| crystal | space group | case | theory | remark | result |
|---|---|---|---|---|---|
| CuRb2Cs3Sb2 | R-3m | +4.5% shear strain between [0001] and [11-20] | r2SCAN | - | mean nearest-neighbour distance 3.287 Å; minimum first-shell coordination distance d_min of Cs 3.694 Å; distance from cesium to the furthest atom in its first coordination sphere 4.648 Å |
| HfSc3Ta4Ga4 | I4mm | -4.5% uniaxial strain along [100], other dimensions held | r2SCAN | - | mean nearest-neighbour distance 2.691 Å; minimum first-shell coordination distance d_min of Sc 2.713 Å; distance from scandium to the furthest atom in its first coordination sphere 2.859 Å |
| AlGa3Ca | I4mm | on the lattice of BaGa3Al | r2SCAN | - | mean nearest-neighbour distance 2.783 Å; average Ca-site bond length (16 nearest neighbors) 3.514 Å |
| hafnium orthosilicate | I41/a | on the lattice of TiSiO4 | r2SCAN | - | mean nearest-neighbour distance 1.690 Å; average Hf-site bond length (8 nearest neighbors) 2.124 Å |
| Y6Co4NiPd | I4/mmm | +2.4% uniaxial strain along [100], other dimensions held | r2SCAN | - | mean nearest-neighbour distance 2.930 Å; minimum first-shell coordination distance d_min of Pd 2.972 Å; distance from palladium to the furthest atom in its first coordination sphere 3.016 Å |
| TiGa2Al | I-4m2 | on the lattice of ZrGa2Al | r2SCAN | - | mean nearest-neighbour distance 2.748 Å; average Ti-site bond length (12 nearest neighbors) 2.916 Å |
| Ta4NiIr7 | C2/m | +2% biaxial strain in the (001) plane, other dimensions held | r2SCAN | - | mean nearest-neighbour distance 2.724 Å; minimum first-shell coordination distance d_min of Ni 2.721 Å; distance from nickel to the furthest atom in its first coordination sphere 2.792 Å |
| Mg6SO3Se2 | P1 | +3% biaxial strain in the (100) plane, other dimensions held | r2SCAN | - | mean nearest-neighbour distance 2.144 Å; minimum first-shell coordination distance d_min of Mg 1.989 Å; distance from magnesium to the furthest atom in its first coordination sphere 2.327 Å |
| Al3InP4 | P3m1 | +2.25% shear strain between [0001] and [1-100] | r2SCAN | - | mean nearest-neighbour distance 2.391 Å; minimum first-shell coordination distance d_min of In 2.483 Å; distance from indium to the furthest atom in its first coordination sphere 2.555 Å |
| HP3-silicon(IV) sulfide | - | +1.12% shear strain between [110] and [001] | r2SCAN | - | mean nearest-neighbour distance 2.137 Å; minimum first-shell coordination distance d_min of S 2.136 Å; distance from sulfur to the furthest atom in its first coordination sphere 2.140 Å |
| GaLiK2F6 | Fm-3m | on the lattice of K2LiAlF6 | r2SCAN | - | mean nearest-neighbour distance 2.079 Å; average Ga-site bond length (6 nearest neighbors) 1.897 Å |
| HfPt2Ga | P63/mmc | on the lattice of TiPt2Ga | r2SCAN | - | mean nearest-neighbour distance 2.599 Å; average Hf-site bond length (8 nearest neighbors) 2.790 Å |
| TaWN2 | P3m1 | on the lattice of WMoN2 | PBEsol | - | mean nearest-neighbour distance 1.957 Å; average Ta-site bond length (4 nearest neighbors) 2.042 Å |
| AlLi8 | I4/mmm | on the lattice of Ag8Al | r2SCAN | - | mean nearest-neighbour distance 2.815 Å; average Li-site bond length (12 nearest neighbors) 2.893 Å |
| Zn2Cd2SeTe3 | Cm | on the lattice of Mg2Zn2SeTe3 | r2SCAN | - | mean nearest-neighbour distance 2.596 Å; average Cd-site bond length (4 nearest neighbors) 2.757 Å |
| NbK3S4 | I-43m | on the lattice of Tl3NbS4 | r2SCAN | - | mean nearest-neighbour distance 2.615 Å; average K-site bond length (4 nearest neighbors) 3.157 Å |
| B5N3As2 | Imm2 | on the lattice of B5N3P2 | r2SCAN | - | mean nearest-neighbour distance 1.618 Å; average As-site bond length (4 nearest neighbors) 1.945 Å |
| SrHg3Ga | I4mm | +1.5% uniaxial strain along [100], other dimensions held | r2SCAN | - | mean nearest-neighbour distance 2.846 Å; minimum first-shell coordination distance d_min of Sr 3.559 Å; distance from strontium to the furthest atom in its first coordination sphere 3.806 Å |
| TiWSi3C5 | P3m1 | -0.8% uniaxial strain along [11-20] | r2SCAN | doubtful: the cells may differ in a second way, such as a distortion that only some of them made, so their differences needn't come from the stated change | mean nearest-neighbour distance 1.914 Å; minimum first-shell coordination distance d_min of Ti 1.975 Å; distance from titanium to the furthest atom in its first coordination sphere 2.122 Å; mean strain normal to the load axis 0.253 % |
| molybdenum monoarsenide | P-6m2 | on the lattice of MoP | r2SCAN | - | mean nearest-neighbour distance 2.454 Å; average As-site bond length (6 nearest neighbors) 2.454 Å |
| strontium carbonate | R3m | -2.25% biaxial strain in the (11-20) plane, other dimensions held | HSE06 | - | mean nearest-neighbour distance 1.528 Å; minimum first-shell coordination distance d_min of Sr 2.516 Å; distance from strontium to the furthest atom in its first coordination sphere 2.720 Å |
| As2Se3 | C2/m | +3% uniaxial strain along [100], other dimensions held | r²SCAN+D3(BJ) | - | mean nearest-neighbour distance 2.475 Å; minimum first-shell coordination distance d_min of As 2.417 Å; distance from arsenic to the furthest atom in its first coordination sphere 2.882 Å |
| W2Ti2S7Se | P3m1 | +3% biaxial strain in the (0001) plane, other dimensions held | r²SCAN+D3(BJ) | - | mean nearest-neighbour distance 2.450 Å; minimum first-shell coordination distance d_min of W 2.450 Å; distance from tungsten to the furthest atom in its first coordination sphere 2.450 Å |
| HfZrV2Ge2 | I4mm | on the lattice of HfZrNb2Ge2 | r2SCAN | - | mean nearest-neighbour distance 2.734 Å; average V-site bond length (8 nearest neighbors) 2.710 Å |
| CaBa2O3 | Immm | on the lattice of Ba2SrO3 | HSE06 | - | mean nearest-neighbour distance 2.605 Å; average Ca-site bond length (6 nearest neighbors) 2.592 Å |
| Cs2CdO2 | I4/mmm | on the lattice of Rb2CdO2 | HSE06 | - | mean nearest-neighbour distance 2.316 Å; average Cs-site bond length (5 nearest neighbors) 2.958 Å |
| InAl5N4P2 | P3m1 | on the lattice of GaAl5N4P2 | r2SCAN | - | mean nearest-neighbour distance 1.981 Å; average In-site bond length (4 nearest neighbors) 2.323 Å |
| GeIn4STe6 | P-3m1 | on the lattice of GeAs4STe6 | r²SCAN+rVV10 | - | mean nearest-neighbour distance 2.828 Å; average In-site bond length (6 nearest neighbors) 2.888 Å |
| wurtzite beryllia | - | +5.4% shear strain between [11-20] and [0001] | r2SCAN | - | mean nearest-neighbour distance 1.630 Å; minimum first-shell coordination distance d_min of Be 1.630 Å; distance from beryllium to the furthest atom in its first coordination sphere 1.663 Å |
| MnCuGdGe2 | I-4m2 | -3.6% biaxial strain in the (100) plane, other dimensions held | PBEsol | - | mean nearest-neighbour distance 2.494 Å; minimum first-shell coordination distance d_min of Cu 2.358 Å; distance from copper to the furthest atom in its first coordination sphere 2.379 Å |
| Cr2NbC2 | R-3m | +1.5% uniaxial strain along [1-100] | r2SCAN | doubtful: the cell may not be fully relaxed | mean nearest-neighbour distance 2.010 Å; minimum first-shell coordination distance d_min of Cr 1.954 Å; distance from chromium to the furthest atom in its first coordination sphere 1.957 Å |
| magnesium metastannate | P21/m | +3% biaxial strain in the (001) plane, other dimensions held | r²SCAN+D3(BJ) | - | mean nearest-neighbour distance 1.980 Å; minimum first-shell coordination distance d_min of O 1.960 Å; distance from oxygen to the furthest atom in its first coordination sphere 2.263 Å |